Computed values

formula, symmetry, case, functional, remark, result, measured
LaAgTe2, P3m1, (0001) facet, r2SCAN, may be polar, γ_surf 0.37 J/m2, -
Gd2InSbO7, Imma, -, "r2SCAN, with HSE06's ε∞", -, maximum phonon frequency ω_max at Γ (with NAC) 783 cm⁻¹; maximum refractive index n over all polarization directions 1.99, -
La3GaTe6, Cmc21, -, r2SCAN+rVV10, -, crystal density 5.81 g/cm^3; formation energy with respect to competing phases 52 meV per atom; atomization energy per atom 4.54 eV/atom, -
Sm2Cu2Cd, P4/mbm, (211) surface, r2SCAN, -, work function 3.28 eV, -
Cs(H2SeO3)(HSeO3), P1, -, DD-r2SCANH with spin-orbit coupling, -, calculated band gap 7.49 eV, "Cs(H2SeO3)(HSeO3) (P-1): optical gap = 4.77 eV (single crystal, 293 K, optical absorption edge)"
beta-GaSe, P63/mmc, -, "AMSET without the carriers' screening of phonons (r2SCAN's bands fitted to HSE06's, with spin-orbit coupling)", -, AMSET thermopower at 600 K for 10¹⁹ cm⁻³ hole doping 313 μV K⁻¹; polar optical phonon scattering rate of holes in the pure crystal at 600 K 95.4 per ps, -
Ba8AgGa2, C2/m, -, r2SCAN+rVV10, -, V/N 42.9 Å³ per atom, -
GdCo4B, P6/mmm, -, r2SCAN, -, formation energy -0.20 eV/atom, -
DyGaO3, Pnma, -, HSE06, 4f levels left out, calculated band gap 5.74 eV, -
SrHf4N6, Cmcm, -, HSE06, -, "calculated smallest direct band-gap energy Eg,dir 1.35 eV", -
K2MgSnTe4, I-42m, -, "a calculation of effective masses (r2SCAN on HSE06's structure, without spin-orbit coupling)", -, "m*_DOS,e 0.43 m0; hole DOS mass 2.22 m0; average hole effective mass 0.76 m0; smallest splitting between the lowest and next conduction bands near the conduction band minimum 2.15 eV; effective electron mass mn* in the direction of lowest mass 0.43 m0; maximum directional electron effective mass 0.49 m0", -
TaNb5C4, C2/m, -, r2SCAN, -, V/N 13.0 Å³ per atom, -
Sc3Ir2, I4/mmm, -, r2SCAN, -, shear modulus G 54 GPa; E-modulus 138 GPa, -
RaTi5O11, P21/c, -, r2SCANh, -, calculated band gap 4.10 eV, -
PrZrIr, Pnma, -, r2SCAN, -, bulk elastic modulus 92 GPa, -
Na5Sn2, R-3m, -, rev-vdW-DF2, -, V/N 27.1 Å³ per atom, -
Sc2SeS2, P-3m1, -, HSE06+D3, -, V/N 20.0 Å³ per atom, -
RbKP3, Fmmm, -, Boltzmann equation in r2SCAN, -, average phonon linewidth-to-frequency ratio at 300 K from the Boltzmann transport equation with r2SCAN 26.62 %, -
MgCdTeS, R3m, -, Boltzmann equation in r2SCAN+rVV10, -, off-diagonal share of the lattice thermal conductivity at 300 K from r2SCAN Boltzmann transport 1.14 %; κ_lat anisotropy (most conductive over least conductive direction) at T = 300 K in r2SCAN with a dispersion correction 1.5; lattice thermal conductivity along the least conductive direction at 300 K (dispersion-corrected r2SCAN) 5.22 W/(m·K); mean fractional phonon linewidth ⟨Γ/ω⟩ at T = 300 K from vdW-corrected r²SCAN 1.4 %; average lattice thermal conductivity at 300 K from the Boltzmann transport equation with r2SCAN 6.97 W/(m·K), -
Nd5AlTe4, I4/m, -, "r2SCAN+rVV10, harmonic", -, "lowest cell-doubling phonon frequency (r2SCAN, negative if imaginary) 35 cm⁻¹; maximum Γ-point phonon frequency ω_max (r²SCAN, no non-analytic term correction) 262 cm⁻¹; frequency of the lowest-lying optic mode at the Brillouin-zone centre (r²SCAN, imaginary taken as negative) 54 cm⁻¹; first moment of the normalized r2SCAN phonon density of states 116 cm⁻¹; zero-point energy (ZPE) calculated with r2SCAN 21.6 meV per atom; ratio of the frequencies just above and just below the lowest phonon gap in r2SCAN (1 for a gapless spectrum) 1.38", -
BaCuScS3, Cmcm, -, "a photodiode's simulation (drift-diffusion, with HSE06's gap and AMSET on r2SCAN's bands)", -, photodiode 3 dB bandwidth 1.40 GHz; bandwidth × quantum efficiency 1.40 GHz; saturation current density J_sat 133.9 A/cm²; quantum efficiency under 248 nm illumination 100 %, -
La2CuGa, Pmmn, -, r2SCAN, -, "Drude plasma frequency calculated with r2SCAN 2.27 eV; r2SCAN resistivity of a square wire of width 8 nm at 300 K 142.7 micro-ohm cm; Ziman resistivity ρe-ph at T = 77 K (r²SCAN) 27.93 micro-ohm cm; electron transport lifetime τtr at 300 K (Drude model, r2SCAN) 7.3 fs; r2SCAN phonon-limited TCR at 300 K 0.343 % per K; resistivity anisotropy ρ_max/ρ_min (r2SCAN) 1.31", -
CaSn2O5, Pbam, -, "r2SCAN with independent particles and HSE06's gap, at long wavelengths", -, long-wavelength birefringence in the independent-particle approximation 0.066; independent-particle refractive index in the long-wavelength limit 1.87, -
YSb3Te6, P21/m, (10-1) facet, r2SCAN+rVV10, -, ionization potential 4.31 eV, -
Al2AsP, P-4m2, -, r2SCAN+rVV10, -, V/N 21.5 Å³ per atom, -
Ba2ScO4, I4/mmm, -, r2SCAN, -, smallest principal value of the plasma frequency tensor 1.22 eV; largest plasma energy ħω_p along any direction 1.74 eV; plasma energy along the a direction 1.22 eV; ωp (E ∥ b) 1.22 eV; intraband plasma frequency for c-axis polarisation 1.74 eV; √⟨v_F²⟩ 1.46 10⁵ m/s, -
perovskite CaRuO3, -, -, r2SCAN, -, crystal density 5.54 g/cm^3; formation energy with respect to competing phases -30 meV per atom; atomization energy per atom 5.46 eV/atom; density of states at the Fermi level 0.37 per eV per atom, -
LaAgIn5, P4/mmm, (111) facet, PBEsol, -, γ_surf 0.73 J/m2, -
Cu2ZnSiTeSe3, Cm, (221) surface, r2SCAN, -, γ_surf 0.42 J/m2, -
LiNiNbO4, P4122, temperature: 300, r2SCAN+U, without scattering by spins, "phonon thermal conductivity κph in the direction where it is highest, from the Boltzmann equation with r2SCAN+U at 300 K 5.14 W/(m·K); average κL at 300 K without isotope scattering (r2SCAN+U, phonon BTE) 4.79 W/(m·K); a-axis lattice thermal conductivity κ_lat at 300 K (r2SCAN+U, phonon BTE) 4.58 W/(m·K); b-axis lattice thermal conductivity κl at T = 300 K from Boltzmann transport theory at the r²SCAN+U level 4.58 W/(m·K); κL along c at 300 K (r2SCAN+U, phonon BTE) 5.14 W/(m·K)", -
PrHg6, P4/mmm, (102) facet, r2SCAN, -, work function 3.77 eV, -
NaBiO2, C2/c, -, HSE06, -, "calculated smallest direct band-gap energy Eg,dir 1.88 eV", -